r²SCAN predicts that PrZn5 intermetallic [No. 191] has a density of 7.43 g/cm3, an energy above the lowest-energy combination of other phases of -1 meV per atom and a density of states at the Fermi level of 0.33 per eV per atom.
r²SCAN gives Y2ReAl3 intermetallic [No. 166] a density of 6.36 g/cm3, an energy above the lowest-energy combination of other phases of 50 meV per atom, an energy of cohesion of 4.88 eV/atom and a density of states at the Fermi level of 0.59 per eV per atom.
r²SCAN predicts that the nickel zirconium nitride NiZr2N2 [No. 139] has a density of 7.41 g/cm3, an energy above the lowest-energy combination of other phases of 2 meV per atom, an energy of cohesion of 6.68 eV/atom and a density of states at the Fermi level of 0.40 per eV per atom.
r2SCAN+rVV10 predicts that Lu2NiSn2 intermetallic [No. 12] has a density of 9.92 g/cm3, an energy above the lowest-energy combination of other phases of 28 meV per atom, an energy of cohesion of 4.88 eV/atom and a density of states at the Fermi level of 0.65 per eV per atom.
r²SCAN predicts that Y6Ag2In intermetallic [No. 71] has a density of 5.62 g/cm3, an energy above the lowest-energy combination of other phases of 37 meV per atom, an energy of cohesion of 3.93 eV/atom and a density of states at the Fermi level of 0.91 per eV per atom.
LDA gives V4AlSn intermetallic [No. 65] a density of 6.81 g/cm3, an energy above the lowest-energy combination of other phases of -25 meV per atom and a density of states at the Fermi level of 0.55 per eV per atom.
r²SCAN gives Ga2SbP [I-42d] a density of 5.03 g/cm3, an energy above the lowest-energy combination of other phases of 37 meV per atom and an energy of cohesion of 3.24 eV/atom.
r²SCAN gives TmMn6Sn6 intermetallic [No. 191] a density of 8.09 g/cm3, an energy above the lowest-energy combination of other phases of 0 meV per atom and a density of states at the Fermi level of 0.51 per eV per atom.